Computed values

bixbyite In2O3 (space group Ia-3), Br on O's site, charge +2, spin 1/2, about C1 symmetry, nucleus: In with 6 O at 2.08 to 2.30 Å, 2.3 Å from the atom with the most spin by DD-PBE0 on HSE06 geometries (remark: the isotropic part lacks core polarization) => A_iso(¹¹⁵In) -212 MHz, ¹¹⁵In dipolar hyperfine coupling T (A∥ = A_iso + 2T) 6.48 MHz
monoclinic HfO2 (space group P2_1/c), In–Cu defect pair (In_{Hf}–Cu_{i}), charge +1, spin 1/2, about C1 symmetry, nucleus: In with 7 O at 2.11 to 2.38 Å and 1 Cu at 2.51 Å, part of the defect, 2.51 Å from the atom with the most spin by DD-PBE0 on HSE06 geometries (remark: the isotropic part lacks core polarization) => A_iso(¹¹⁵In) -23.2 MHz, ¹¹⁵In dipolar hyperfine coupling T (A∥ = A_iso + 2T) -0.69 MHz
cubic InP (space group F-43m), substitutional Fe on the In site (Fe_{In}), charge -1, spin 2, about D2d symmetry, nucleus: In with 4 P at 2.56 Å, 8.34 Å from the atom with the most spin, mean of 4 alike by PBEsol on HSE06 geometries (remark: a mean over unlike nuclei or directions; another electronic state than HSE06's; the isotropic part lacks core polarization) => A_iso(¹¹⁵In) 3.23 MHz, ¹¹⁵In dipolar hyperfine coupling T (A∥ = A_iso + 2T) 0.18 MHz
monoclinic ZnGaInO4 (space group P2/m), N–vacancy defect pair (N_{O}–v_{In}), Ga and Zn ordered in rows, charge +1, spin 1/2, on the In site with 6 O at a mean 2.19 Å and the O site with 1 Ga and 3 In at a mean 2.15 Å, about C1 symmetry, nucleus: In with 6 O at 2.13 to 2.42 Å, 2.84 Å from the atom with the most spin by DD-PBE0 on HSE06 geometries (remark: the isotropic part lacks core polarization) => A_iso(¹¹⁵In) 18.7 MHz, ¹¹⁵In dipolar hyperfine coupling T (A∥ = A_iso + 2T) 1.92 MHz
wurtzite GaN (space group P6_3mc), In–Mn defect pair (In_{Ga}–Mn_{Ga}), charge -1, spin 5/2, about Cs symmetry, nucleus: In with 4 N at 2.08 to 2.11 Å, part of the defect, 3.21 Å from the atom with the most spin by r²SCAN on HSE06 geometries (remark: the isotropic part lacks core polarization) => A_iso(¹¹⁵In) 10.4 MHz, ¹¹⁵In dipolar hyperfine coupling T (A∥ = A_iso + 2T) 0.67 MHz
diamond cubic Si, In–Cr defect pair (In_{Si}–Cr_{i}), charge 0, spin 5/2, about C3v symmetry, nucleus: In with 4 Si at 2.45 to 2.60 Å and 1 Cr at 2.64 Å, part of the defect, 2.64 Å from the atom with the most spin by r²SCAN on HSE06 geometries (remark: rough, as it's sensitive to the k-mesh; the isotropic part lacks core polarization; in a test radical the isotropic part was over 25% off the all-electron value) => A_iso(¹¹⁵In) -16.1 MHz, ¹¹⁵In dipolar hyperfine coupling T (A∥ = A_iso + 2T) -3.45 MHz
Ge-I, In–vacancy pair (In_{Ge}–v_{Ge}), at the measured lattice, charge -2, spin 1/2, about C2h symmetry, nucleus: In with 6 Ge at 2.83 to 2.86 Å, part of the defect, 2.85 Å from the atom with the most spin by PBEsol on HSE06 geometries (remark: probably depends on the cell's size; sensitive to the k-mesh; the isotropic part lacks core polarization) => A_iso(¹¹⁵In) -83.8 MHz, ¹¹⁵In dipolar hyperfine coupling T (A∥ = A_iso + 2T) -1.52 MHz
rutile SnO2 (space group P4_2/mnm), In–In defect pair (In_{Sn}–In_{Sn}), charge -1, spin 1/2, about Cs symmetry, nucleus: In with 6 O at 2.06 to 2.21 Å, part of the defect, 2.21 Å from the atom with the most spin by HSE06 hybrid DFT (remark: the isotropic part lacks core polarization) => A_iso(¹¹⁵In) -56.8 MHz, ¹¹⁵In dipolar hyperfine coupling T (A∥ = A_iso + 2T) -1.43 MHz